Calculated properties

CH2C(C)CH adsorbed on Al-terminated RuAl(100) precovered with 1.9 tmm per nm², 1.07 nm² cell, tmm: trimethylenemethane
functional: RPBE//rev-vdW-DF2
remark: the same calculation in rev-vdW-DF2 missed its lab check on clean surfaces
E_form using CH4 gas and H2 gas as references: 7.19 eV
ΔΔE_ads vs. clean surface (positive = weaker binding): 0.17 eV

V_O defect in the interface region of a-SiO2 on a-InGaZnO4, interface model 2, site with 1 In and 1 Si neighbors in amorphous SiO2, 1.8 Å away from interface 2, electron chemical potential at the a-InGaZnO4 VBM, with respect to O2 molecules
functional: DFT-r2SCAN
remark: one site in one model; not checked against measurements
formation energy (q = +1): 3.19 eV
formation energy (q = 0): 4.67 eV

Mo(321) with adsorbed CHCHCHCHC
functional: rev-vdW-DF2
remark: this method missed its lab check
E_form using CH4 gas and H2 gas as references: 3.08 eV

Ru(10-11) with adsorbed CH2C(C)O
functional: rev-vdW-DF2
remark: this method missed its lab check
ΔE_f (vs. CH4(g), H2O(g), H2(g)): 2.50 eV

cyclo[CCH(O)CH2CH2CCHCHCH] adsorbed on Rh(211)
functional: RPBE//rev-vdW-DF2
remark: the same calculation in rev-vdW-DF2 missed its lab check
ΔE_f (vs. H2O(g), CH4(g), H2(g)): 10.43 eV

Ir(cyclo[CCHCHCHCH])(CH2CHCHCH2)/Ir(211)
functional: r2SCAN+rVV10//rev-vdW-DF2
remark: the same calculation in rev-vdW-DF2 missed its lab check
ΔE_f (vs. Ir(s), CH4(g), H2(g)): 6.44 eV

CH3C(C)CH2 adsorbate on the Al/Ni-terminated NiAl(110) facet
functional: rev-vdW-DF2
remark: this method missed its lab check
E_form using CH4 gas and H2 gas as references: 4.31 eV

surface-bound CNH2 on (210)-oriented HfSi (silicon termination, axial lengths b < c < a)
functional: r2SCAN+rVV10//rev-vdW-DF2
remark: the same calculation in rev-vdW-DF2 missed its lab check
ΔE_f (vs. CH4(g), NH3(g), H2(g)): 1.36 eV